double perovskite barium magnesium tungstate; r2SCAN meta-GGA; lowest optical phonon at the zone centre (negative if imaginary) 122.5 cm⁻¹; mean electronic relative permittivity 4.223; long-wavelength refractive index (mean over directions) 2.055; birefringence (extraordinary less ordinary index) 0.000
trigonal silicon phosphide (space group P-3m1, #164); rev-vdW-DF2; lowest optical phonon at the zone centre (negative if imaginary) 106.5 cm⁻¹; mean lattice thermal conductivity at 300 K 57.93 W/(m K); lattice thermal conductivity across the c axis at 300 K 84.72 W/(m K); lattice thermal conductivity along the c axis at 300 K 4.347 W/(m K); mean lattice thermal conductivity at 300 K with a single isotope of each element 59.28 W/(m K)